Compound & System & Functional & Remark & Result \\
\hline
amorphous SiO2 surface bearing 4.1 OH groups per nm² & benzotriazole adsorbed, 1.45 nm² cell, gas at 10 Pa & transition-state theory on r2SCAN+rVV10 & not checked against measurements; one patch of a glass that a learned potential made; the slab has a lower form & log₁₀ of the equilibrium fractional surface coverage of the undissociated molecule at 250 °C, reactions excluded -1.5 \\
a-Si3N4 with 4.3 NH2/nm² and 4.3 NH/nm² & Mo(C6H6)2 adsorbed on a full inhibitor layer of acetic acid (bound by AcOH + NH2* → C2H3O2* + NH3; 4.3 per nm²), less one molecule per cell,, 1.16 nm² cell, gas at 10 Pa & transition-state theory on optB88-vdW//r2SCAN+rVV10 & not checked against measurements; a structure isn't fully relaxed; one patch of a glass that a learned potential made; the slab has a lower form; with estimated vibrations & log₁₀ of the equilibrium fractional surface coverage of the undissociated molecule at 250 °C, reactions excluded -3.5 \\
amorphous Al2O3 surface bearing 7.2 OH groups per nm² & MoCl5 adsorbed on a full inhibitor layer of aniline (bound by aniline + OH* → C6H6N* + H2O; 4.5 per nm²), 1.11 nm² cell, gas at 10 Pa & transition-state theory on HSE06-D3(BJ)//r2SCAN+rVV10 & not checked against measurements; its electronic state is in doubt; one patch of a glass that a learned potential made; the slab has a lower form; with estimated vibrations & log₁₀ of the equilibrium fractional surface coverage of the undissociated molecule at 400 °C, reactions excluded -9.0 \\
clean tungsten (110) surface & (1,3-cyclohexadiene)(p-cymene)ruthenium adsorbed, 1.13 nm² cell, gas at 10 Pa & transition-state theory on optB88-vdW//r2SCAN+rVV10 & not checked against measurements; crowded by its periodic images; the adsorbed molecule has a nearly broken bond & log₁₀ of the equilibrium fractional surface coverage of the undissociated molecule at 250 °C, reactions excluded 0.0 \\
clean ruthenium (0001) surface & HfCl4 adsorbed on a full inhibitor layer of 1,3-dimethylimidazol-2-ylidene (bound by IMe → C5H7N2* + ½ H2; 3.8 per nm²), 1.57 nm² cell, gas at 10 Pa & transition-state theory on rev-vdW-DF2//r2SCAN+rVV10 & not checked against measurements; with estimated vibrations & log₁₀ of the equilibrium fractional surface coverage of the undissociated molecule at 250 °C, reactions excluded -9.0 \\
clean molybdenum (110) surface & bis(acetylacetonato)dioxomolybdenum adsorbed on a full inhibitor layer of butanethiol (bound by BuSH → C4H9S* + ½ H2; 5.9 per nm²), less one molecule per cell,, 1.54 nm² cell, gas at 10 Pa & transition-state theory on r2SCAN+rVV10 & not checked against measurements; with estimated vibrations & log₁₀ of the equilibrium fractional surface coverage of the undissociated molecule at 250 °C, reactions excluded -7.2 \\